First-principles data

Crystal & System & Functional & Remark & Result \\
\hline
bare Ru(0001) & bis(ethylcyclopentadienyl)ruthenium adsorbed on a full inhibitor layer of 1-octanethiol (bound by OctSH → C8H17S* + ½ H2; 5.7 per nm²), less one molecule per cell,, 1.57 nm² cell & rev-vdW-DF2//r2SCAN+rVV10 & not checked against measurements; the reference layer relaxed to a lower form & adsorption energy for molecular (undissociated) adsorption, negative if favourable -0.49 eV \\
amorphous HfO2 with 6.7 OH per nm² & reaction [C4H10O3Si]H* + Hf(NMe2)4 → [C4H10O3Si]Hf(NMe2)3* + HNMe2 (Hf(NMe2)4 = tetrakis(dimethylamido)hafnium) at a full inhibitor layer of butyltrihydroxysilane (bound by Si(nBu)(OH)3 + OH* → SiC4H11O3* + H2O; 4.2 per nm²), less one molecule per cell,, 1.19 nm² cell, gas at 10 Pa & transition-state theory on ωB97M-V//r2SCAN+rVV10 & not checked against measurements; one patch of a glass that a learned potential made; the reference layer relaxed to a lower form; with estimated vibrations & base-10 logarithm of the per-site net rate in s⁻¹ at 150 °C, assuming no competing reactions 4.1; base-10 logarithm of the per-site net rate in s⁻¹ at 250 °C, assuming no competing reactions 3.7; base-10 logarithm of the per-site net rate in s⁻¹ at 350 °C, assuming no competing reactions 2.5 \\